Simulation summary

Crystal	Case	Theory	Result
first intermediate in the aqueous cleavage of the Si-O bond of Si(OH)3-OH by HF2⁻	6 further explicit waters, etchant at 1 mol/L, associative path; at this point: adduct	ωB97M-V/SMD//B3LYP-D4	Si-O Wiberg bond order (bond to the leaving group) 0.55; IAO partial charge of the central Si 1.91 e; IAO charge on the leaving O -0.87 e; Wiberg bond order (WBO) of the new silicon–fluorine bond 0.47
the second transition state in the aqueous cleavage of the Si-O bond of Si(OH)3-OSi(OH)3 (a cluster model of SiO2) by water	6 further explicit waters, in pure water, associative path; at this point: H transfer	ωB97M-V/SMD//B3LYP-D4	Si-O Wiberg bond order (bond to the leaving group) 0.61; IAO partial charge of the central Si 1.87 e; IAO charge on the leaving O -1.01 e
the first transition state in the aqueous cleavage of the Si-O bond of Si(OH)3-OB(OH)3⁻ (a cluster model of borosilicate glass) by OH⁻ with N(CH3)4⁺	3 further explicit waters, etchant at 1 mol/L, its parts already together, associative path; at this point: Si-O forms and H transfer	ωB97M-V/SMD//B3LYP-D4	Si-O Wiberg bond order (bond to the leaving group) 0.76; IAO partial charge of the central Si 1.86 e; IAO charge on the leaving O -0.91 e; Wiberg bond order of the Si–O bond being formed 0.24
third transition state of the Si-O cleavage reaction in the aqueous etching of SiO<sub>2</sub> by H<sub>3</sub>PO<sub>4</sub> (modeled with the Si(OSiH<sub>3</sub>)F<sub>2</sub>-OSiH<sub>3</sub> cluster)	6 further explicit waters, etchant at 1 mol/L, associative path; at this point: Si-O breaks	ωB97M-V/SMD//B3LYP-D4	Si-O Wiberg bond order (bond to the leaving group) 0.25; IAO partial charge of the central Si 2.00 e; IAO charge on the leaving O -0.85 e
intermediate in the aqueous cleavage of the Si-O bond of Si(OSiH3)2(O⁻)-OSiH3 (a cluster model of SiO2 in an alkali) by H3PO4	3 further explicit waters, etchant at 1 mol/L, associative path; at this point: adduct	ωB97M-V/SMD//B3LYP-D4	Si-O Wiberg bond order (bond to the leaving group) 0.64; IAO partial charge of the central Si 1.86 e; IAO charge on the leaving O -1.00 e
the first transition state in the aqueous cleavage of the Si-O bond of SiH(GeH3)2-OH (a cluster model of SiGe) by HF2⁻	3 further explicit waters, etchant at 1 mol/L, associative path; at this point: Si-F forms	ωB97M-V/SMD//B3LYP-D4	Si-O Wiberg bond order (bond to the leaving group) 0.71; IAO partial charge of the central Si 0.87 e; IAO charge on the leaving O -0.88 e; Wiberg bond order of the Si–F bond being formed 0.20
the transition state in the aqueous cleavage of the Si-O bond of Si(C(CH3)3)(CH3)2-OSiH3 (a cluster model of a silylated oxide or low-k film) by acid hydrolysis with H3O⁺	3 further explicit waters, etchant at 1 mol/L, direct path with no adduct; at this point: Si-O forms, Si-O breaks and H transfer	ωB97M-V/SMD//B3LYP-D4	Si-O Wiberg bond order (bond to the leaving group) 0.43; IAO partial charge of the central Si 1.46 e; IAO charge on the leaving O -0.84 e; Wiberg bond order of the Si–O bond being formed 0.21
the second transition state in the aqueous cleavage of the Si-O bond of Si(CH3)2-O in the ring Si(CH3)2O(SiH2O) (a cluster model of a low-k organosilicate) by HF with H3O⁺	3 further explicit waters, etchant at 1 mol/L, its parts already together, associative path; at this point: H transfer	ωB97M-V/SMD//B3LYP-D4	Si-O Wiberg bond order (bond to the leaving group) 0.53; IAO partial charge of the central Si 1.69 e; IAO charge on the leaving O -0.90 e